We ran HSE06 (partly with r²SCAN force constants) + T-matrix and Boltzmann transport on the point defect Ge(C) in 3C-carborundum (space group #216) (charge q = 0, n_def = 1×10²⁰ cm⁻³) (remark: the same calculation in r2SCAN missed its lab check) and found that its average inverse relaxation time for phonon-defect scattering at 2 THz is 0.48 ns⁻¹, its average inverse relaxation time for phonon-defect scattering at 3 THz is 3.9 ns⁻¹, its average inverse relaxation time for phonon-defect scattering at 4 THz is 32 ns⁻¹, its average inverse relaxation time for phonon-defect scattering at 6 THz is 240 ns⁻¹, its average inverse relaxation time for phonon-defect scattering at 8 THz is 110 ns⁻¹ and its average inverse relaxation time for phonon-defect scattering at 12 THz is 97 ns⁻¹.